First-principles data

TASK run on an O vacancy near the interface of Al2O3 on In-terminated InAs(001), 3.2 Å into the amorphous Al2O3 from interface 2, the lower cation-terminated (001) face of InAs against Al2O3, at a site bonded to 3 Al (remark: one site in one model; shallow levels aren't counted; includes a wider rearrangement of the stack; a nearby site is lower; a lower state of another sort isn't counted; a lower structure may be missing) finished: charge state with the lowest formation energy at every Fermi level in the InAs gap = 2 e